DFT results

vdW-DF2 run on SrCuBi (space group P63/mmc), Pd substituting for Cu, 1 in 8 finished: substitution energy E_sub = -0.59 eV
PET-OMat-S+D3(BJ) (machine-learned potential) run on CdHg2ZnTe4 (space group P-42m), Ag substituting for Zn, 1 in 4 finished: substitution energy E_sub = 0.90 eV
SOGGA run on YPdAs (space group P4/nmm), Sb substituting for As, 1 in 8 finished: substitution energy E_sub = 0.52 eV
r2SCAN meta-GGA run on anatase TiO2 (space group I41/amd, No. 141), K on the Ti site, on 1 of 10 sublattice sites finished: substitution energy E_sub = 12.03 eV
HSE06 hybrid DFT run on HfAuIn (space group P-6m2, No. 187), Ag on the Au site, on 1 of 12 sublattice sites (remark: doubtful: it includes the strain energy of another functional's geometry) finished: substitution energy E_sub = 0.67 eV
MACE-MPA-0 (machine-learned potential) run on NiAgCu2Al6 (space group P3m1, No. 156), Mn on the Ni site, on 1 of 4 sublattice sites finished: substitution energy E_sub = 1.00 eV
PET-OMat-S (machine-learned potential) run on MoPtNi4 (space group F-43m, No. 216), Zn on the Ni site, on 1 of 16 sublattice sites finished: substitution energy E_sub = -0.10 eV
HSE06 hybrid DFT run on chalcopyrite CuInS2 (space group I-42d, No. 122), Ca on the Cu site, on 1 of 8 sublattice sites (remark: doubtful: it includes the strain energy of another functional's geometry) finished: substitution energy E_sub = -1.23 eV
LAK run on Mg5P8 (space group C2/m), Na substituting for Mg (site 3 of 3), 1 in 20 (remark: doubtful: it includes the strain energy of another functional's geometry) finished: substitution energy E_sub = 1.12 eV
r2SCAN meta-GGA run on Ba4Ge2O (space group P21/m, No. 11), Pb on the Ge site (site 1 of 2), on 1 of 8 sublattice sites finished: substitution energy E_sub = -0.21 eV
r2SCAN meta-GGA run on Zr4RhGe (space group I422), Sn substituting for Ge, 1 in 4 finished: substitution energy E_sub = 1.10 eV
PBEsol+D3(BJ) run on Ba3SiO5 (space group I4/mcm, No. 140), Lu on the Ba site (8-fold site), on 1 of 12 sublattice sites (remark: doubtful: it includes the strain energy of another functional's geometry) finished: substitution energy E_sub = 1.89 eV
MACE-MPA-0 (machine-learned potential) run on MnGa5 (space group I4/mcm, No. 140), Zn on the Ga site (9-fold site), on 1 of 20 sublattice sites finished: substitution energy E_sub = 0.25 eV
MACE-MPA-0 (machine-learned potential) run on Au5Cu (space group P-62m, No. 189), Ag on the Au site (next to 9 Au and 3 Cu), on 1 of 30 sublattice sites finished: substitution energy E_sub = -0.06 eV
HSE06 hybrid DFT run on Ir2Si (space group Pnma), Bi substituting for Ir (site 1 of 2), 1 in 16 finished: substitution energy E_sub = 3.95 eV
r2SCAN meta-GGA run on TaNb2CN2 (space group P-6m2, No. 187), O on the N site (next to 3 Nb and 3 Ta), on 1 of 16 sublattice sites finished: substitution energy E_sub = -0.97 eV
DFT (PBEsol) run on ZrO2 (space group P42/nmc), Te substituting for Zr, 1 in 8 finished: substitution energy E_sub = 8.05 eV
r2SCAN+SOC run on W (space group Pm-3n, No. 223), substitutional Zr atom (12-fold site), on 1 of 32 sublattice sites (remark: doubtful: it includes the strain energy of another functional's geometry) finished: substitution energy E_sub = 1.35 eV
r2SCAN+rVV10 run on β1-Ni3Si, Al on the Ni site, on 1 of 24 sublattice sites finished: substitution energy E_sub = -0.26 eV
TM run on YHfB4 (space group P-3m1, No. 164), Zr on the Hf site, on 1 of 9 sublattice sites (remark: doubtful: it includes the strain energy of another functional's geometry) finished: substitution energy E_sub = 0.12 eV
rMS-RPBEl run on V2PdCu (space group P4/mmm), Ag substituting for Cu, 1 in 8 (remark: doubtful: it includes the strain energy of another functional's geometry) finished: substitution energy E_sub = 0.79 eV
PET-OMat-S (machine-learned potential) run on SrRh2SiGe (space group Cmme, No. 67), As on the Si site, on 1 of 6 sublattice sites finished: substitution energy E_sub = 0.23 eV
r2SCAN meta-GGA run on Nb6CN5 (space group P-6m2, No. 187), Sn on the Nb site (site 1 of 3), on 1 of 24 sublattice sites finished: substitution energy E_sub = 5.35 eV
SevenNet-l3i5 (machine-learned potential) run on Ba2IrCu (space group R3m, No. 160), Au on the Cu site, on 1 of 7 sublattice sites finished: substitution energy E_sub = -0.56 eV
DFT (PBEsol) run on Ta5VSn2 (space group P-4m2), Mn substituting for V, 1 in 4 finished: substitution energy E_sub = 0.18 eV
HSE06 hybrid DFT run on Sc8C5 (space group C2/m, No. 12), Hf on the Sc site (site 2 of 3), on 1 of 16 sublattice sites finished: substitution energy E_sub = -0.11 eV
DFT (PBEsol) run on CrB-type NbB, Cl on the B site, on 1 of 14 sublattice sites finished: substitution energy E_sub = 4.84 eV
SCAN+rVV10 run on SiC (space group P3m1, No. 156), Re on the Si site (site 1 of 5), on 1 of 20 sublattice sites (remark: doubtful: it includes the strain energy of another functional's geometry) finished: substitution energy E_sub = 5.26 eV
DFT (PBEsol) run on Cd2HgO3 (space group R-3m, No. 166), Tl on the Cd site, on 1 of 8 sublattice sites finished: substitution energy E_sub = 0.84 eV
WC run on D022 TaAl3, Pd on the Ta site, on 1 of 9 sublattice sites (remark: doubtful: it includes the strain energy of another functional's geometry) finished: substitution energy E_sub = 0.09 eV
HSE06 hybrid DFT run on BaPtGaSn2 (space group I4mm, No. 107), K on the Ba site, on 1 of 5 sublattice sites finished: substitution energy E_sub = 2.03 eV
DFT (PBEsol) run on AlNbCN (space group P3m1, No. 156), Mo on the Nb site (next to 1 C and 4 N), on 1 of 12 sublattice sites finished: substitution energy E_sub = 1.20 eV